Calculated properties

According to DFT (r2SCAN), dissolved Al in Pd2Si (space group P-62m) (rich limits set by the pure elements or spontaneous vacancies, ignoring other compounds) (remark: this method missed its lab check) has a Pd-rich equilibrium activation enthalpy of diffusion via V_Pd, with its most stable site as the zero of energy of 5.56 eV and an equilibrium activation energy for diffusion by the Pd vacancy mechanism, relative to its most stable site (Si-rich limit) of 1.65 eV.